DFT results

cyclo[CH$_2$CH$_2$CH$_2$CH$_2$CH$_2$]* → cyclo[CH$_2$CH$_2$CH$_2$CH$_2$CH]* + H* on the Si-terminated (110) surface of Mo$_3$Si
functional: rev-vdW-DF2
remark: this method missed its lab check; the barrier may be too low, as DFT didn't follow the whole path
reaction barrier measured from the adsorbed reactant: 1.06 eV
transition-state energy relative to the gas-phase reactant: 0.58 eV